Calculated properties

fluorinated (1̄11) facet of m-HfO₂ carrying 18.3 F per nm², recoil ejection of HfF5 from the surface, kick along the outward normal to the group HfF5 as a whole with ligands that it shared with its neighbours, which has 3 Hf-O and 7 F-Hf bonds to the surface and whose Hf lies 1.78 Å below the highest atom, 1.31 nm² cell at 0 K, one trajectory after a recoil of 11.4 eV, the departing fragment being the kicked atoms with any ligands that hung on them, less any that have broken away; r2SCAN molecular dynamics (remark: may be off, as the trajectory didn't conserve energy well); greatest force pulling the departing fragment back 8.95 eV/Å; rise of the departing fragment at the greatest force 0.46 Å